Computed values

formula, case, theory, remark, result
bare GaN(10-10), "etch step *GaCl + Cl2(g) → *GaCl-Cl + Cl (on 1 N) (Cl2 splitting its Cl-Cl bond; once the site has reacted with 1 Cl2), 0.99 nm² cell", HSE06-D3(BJ)//r2SCAN+rVV10, not checked against measurements; other bonds change too; the product is barely a minimum; the product isn't quite the equation's, reaction energy from the separated reactants to the product -2.39 eV
amorphous Si3N4, "reaction Si-N + HF → Si-F + H-N of one molecule with one Si-N bond, at one 1.66 Å bond picked for a low product, with the attacked Si bonded to 4 N, and the leaving N to 2 Si at an angle of 113° to the bond", r2SCAN on r2SCAN+rVV10 geometries, the same calculation in r2SCAN+rVV10 missed its lab check on reaction energies; a learned potential made the glass; the molecule splits at another bond first; the attacked bond doesn't fully break, "ΔE_rxn (vs. free molecule + empty glass, negative = favourable) -1.86 eV"